DFT results

compound & space group & functional & electron band mass [m_0] \\
\hline
beta-Mg2P2O7 & C2/m & LDA & 0.46 \\